Computed values

crystal & space group & system & method & result \\
\hline
trigonal GaAl$_2$As$_2$P(11$\bar{2}$0) slab & P3m1, #156 & 5.9 Å thick film & DFT-PBEsol & E$_{vac}$ − E$_{CBM}$ 5.09 eV \\
Si3GeCSn & Cm & - & PET-OMat-S (machine-learned potential) & E$_{form}$ 0.36 eV atom⁻¹ \\
rhombohedral LiNO3 & R-3c & neutral O_i, periodic cell with 30 atoms & HSE06@PBE & computed maximum bandgap in the neighbourhood of the Fermi energy 4.171 eV; computed energy gap between occupied and unoccupied states 4.171 eV \\
CV2 & Pbcn & (010) surface, 8.6 Å film & DFT-PBE & average nearest-neighbor distance 1.974 Å; extent of the slab's atomic coordinates along the surface normal 7.037 Å; smallest interatomic separation 1.930 Å \\